Simulation summary

Li3Lu2ScS6 [P-31m] | HSE06 hybrid DFT | theoretical E_g^dir 3.535 eV